{"compound": "one Ir atom on free-standing pristine monolayer InSe", "system": "at the transition state for passing through", "method": "r2SCAN+rVV10", "vertical distance from the sheet midplane [Å]": 1.67, "q_Bader(Ir) [e]": -0.46, "Hirshfeld moment on Ir [μ_B]": 0.46, "total spin moment of the cell [μ_B]": 1, "shortest Ir-Se distance [Å]": 2.42, "shortest Ir-In distance [Å]": 2.52}
{"compound": "amorphous InGaZnO4 cooled from the melt at 270 K/ps", "system": "O atom (bonded to 3 In and 1 Ga; 3.11 Å from the defect) at interstitial H (charge -1; as a hydroxyl; nearest metals Ga at 2.4 Å, In at 2.5 Å, Zn at 2.5 Å, In at 2.8 Å and In at 2.8 Å)", "method": "DFT (r2SCAN)", "remark": "such values missed their lab check; a learned potential made the glass; metals trap two of the electrons, and in HSE06 such forms are almost never as stable as charge +1; includes a lasting rearrangement of the glass", "¹⁷O quadrupolar coupling constant C_Q [MHz]": -2.39, "ηQ": 0.54}
{"compound": "gaseous ZnCl(StBu)", "method": "PBE0-D3(BJ)", "total dipole moment [D]": 2.66, "HOMO level [eV]": -7.01, "calculated frontier orbital energy gap [eV]": 5.96, "zero-point vibrational energy [kJ mol⁻¹]": 327.4, "entropy at 298 K and standard pressure [J/(mol K)]": 416, "harmonic wavenumber of the most intense infrared absorption [cm⁻¹]": 3099}
{"compound": "HBr(g) + e⁻ → Br(g) + H⁻(g)", "method": "r2SCAN-D4//ωB97X-D3(BJ)", "remark": "not checked against measurements", "thermochemical threshold Eth(0 K) [eV]": 3.01}
{"compound": "gaseous TiCl4(NH3)", "system": "name: amminetetrachlorotitanium", "method": "r2SCAN-D4//ωB97X-D3(BJ)", "remark": "not checked against measurements", "vertical ionisation energy (VIE) [eV]": 10.29, "IE_ad [eV]": 9.66, "vertical first electron affinity [eV]": 1.66, "electron affinity E(optimized neutral) − E(optimized anion) [eV]": 2.19, "vertical electron detachment energy of the anion [eV]": 2.49}
{"compound": "hydrogenated amorphous silicon carbide (SiC:H) with 42% H (modelled as Si40C44H60)", "system": "reaction Si-H + HCl → Si-Cl + H2 of one molecule with one Si-H bond, at one 1.49 Å bond picked for a low transition state and for a low product, with the attacked Si bonded to 1 H and 3 C, and the leaving H to 1 Si", "method": "r2SCAN+rVV10", "remark": "barely checked against measurements; the glass is a bond-switching model; probably about 0.2 eV too low, to judge by coupled cluster on molecules", "transition state energy ETS (referenced to the free gas and pristine glass) [eV]": 0.69, "Ea (from the molecule's lowest state next to the bond) [eV]": 0.64}
{"compound": "B at the (11-24)[1-100] symmetric tilt grain boundary in hcp Ru", "system": "substituting for Ru 1.2 Å from the boundary plane, one solute atom per 0.65 nm²", "method": "DFT (r2SCAN)", "remark": "this method missed its lab check", "impurity segregation energy, bulk Ru interstitial site as zero (negative = exothermic segregation) [eV]": -0.82}
{"compound": "Rh(acac)2 adsorbed on Rh(111) precovered with 15.9 Si per nm²", "system": "1.57 nm² cell, acac: acetylacetonate", "method": "RPBE//rev-vdW-DF2", "remark": "the same calculation in rev-vdW-DF2 missed its lab check on clean surfaces", "E_form using solid Rh and CH4, H2O and H2 gases as references [eV]": 12.58}